First-principles data

crystal & space group & case & method & remark & result \\
\hline
Fe2Ge2Np(100) slab & I4/mmm & 4.0-Å-thick slab & DFT-PBEsol & doubtful: the result may have an error that comes from the set-up or the analysis & largest single-site spin moment (m_max) 1.247 μ_B \\
CdSn2As2 & R-3m & Mg substituting for Cd, 14.3% Mg & DFT-r2SCAN & - & near-Fermi-level density of states (DOS, window half-width ≈ 0.4 eV) 0.283 states/eV per atom \\
RuIr3 & I4/mmm & Pd substituting for Ru, 1 in 8 & AM05 & doubtful: it includes the strain energy of another functional's geometry & ΔE_sub 0.5 eV \\
Mn3B2O6 & Pnnm & S substituting for O (site 1 of 2), 1 in 24 & DFT-PBEsol & not the ground state & total spin moment per cell 60 μ_B; largest single-site spin moment (m_max) 4.320 μ_B \\
CuLa4Mg & P4/mmm & Au_Mg, dopant: Au, 25% & DFT-HSE06 & - & near-Fermi-level density of states (DOS, window half-width ≈ 0.4 eV) 0.922 states/eV per atom \\
STi3(010) slab & Cmcm & 9.2-Å-thick slab & DFT-PBEsol & - & surface energy 2.2 J m-2 \\
Ag5Cu4(10-10) slab & P-3m1 & 9.6-Å-thick slab & DFT-PBEsol & - & work function 4.4 eV \\
AuCuIn4(101) slab & P4/mmm & 7.4-Å-thick slab & DFT-r2SCAN & - & nearest-neighbor distance averaged over all atoms 2.745 Å; z_max − z_min of the slab's atomic positions 5.546 Å; minimum interatomic distance 2.722 Å \\
BeBr3Cs & C2/m & - & DFT-HSE06 & - & calculated widest band gap in the vicinity of the Fermi level 5.877 eV; calculated E_gap (HOMO-LUMO) 5.877 eV \\
BaFeO5Sr2(010) slab & Immm & 8.8-Å-thick slab & DFT-HSE06 & doubtful: it includes the strain energy of another functional's geometry & surface energy 1.2 J m-2 \\
PtZn3 & Pmmn & - & DFT-HSE06 & - & calculated VBM–CBM gap 0.0 eV \\
Ir5NbV2 & Amm2 & - & DFT-r2SCAN & - & average distance d_avg from Nb to the 12 nearest atoms 2.729 Å \\
In5S6Tl & P21/m & - & DFT-r2SCAN & - & unit-cell parameter a 8.847 Å; b lattice parameter 3.946 Å; c-axis lattice parameter 17.75 Å \\
Co4HfY & F-43m & neutral Co_Hf, 24-atom supercell & DFT-PBEsol & - & near-Fermi-level density of states (DOS, window half-width ≈ 0.4 eV) 1.312 states/eV per atom; spin polarisation in the vicinity of the Fermi level -50.04 %; largest single-site spin moment (m_max) 1.554 μ_B \\
pseudolyonsite (Cu3O8V2) & - & Bi_Cu (site 1 of 2), substituted fraction x = 1/6 & BEEF-vdW & not the ground state; doubtful: the moment doesn't fit the electron count, so bands are partly filled on this k-mesh & total spin moment per cell 0.828 μ_B; largest single-site spin moment (m_max) 0.518 μ_B \\
AgSr2Zn & Pm & - & DFT-r2SCAN & - & near-Fermi-level density of states (DOS, window half-width ≈ 0.4 eV) 0.702 states/eV per atom \\
Co3Rh3W2 & P-6m2 & neutral V_W (site 2 of 2), 24-atom supercell & AM05 & - & near-Fermi-level density of states (DOS, window half-width ≈ 0.4 eV) 1.002 states/eV per atom; spin polarisation in the vicinity of the Fermi level -27.50 %; total spin moment per cell 9.666 μ_B; largest single-site spin moment (m_max) 1.223 μ_B \\
F6MnNaRb2 & - & (100) thin film, ≈12 Å thick, F → H substitution at the outermost F sites & DFT-r2SCAN & - & magnetic moment 0.4 μ_B/atom \\
LaSTe2 & - & neutral V_La in a sheet, 32-atom supercell, elemental reference states & DFT-HSE06 & doubtful: it includes the strain energy of another functional's geometry & formation enthalpy 7.5 eV \\
MnPd6Al & P4/mmm & - & DFT-r2SCAN & - & unit-cell parameter a 3.897 Å; c-axis lattice parameter 7.722 Å \\
CCr2Ga MAX phase & - & - & mBEEF & - & near-Fermi-level density of states (DOS, window half-width ≈ 0.4 eV) 0.764 states/eV per atom \\
Cu5Mg(100) slab & C2/m & 15.5-Å-thick slab & DFT-r2SCAN & - & surface energy 1.7 J m-2 \\
GeO3Sn & Cmcm & - & PBEsol+D3(BJ) & - & calculated VBM–CBM gap 0.9 eV \\
Co5CuPt6 & Cmmm & - & DFT-PBEsol & without LO-TO splitting & ω_max(Γ) 264 cm^-1 \\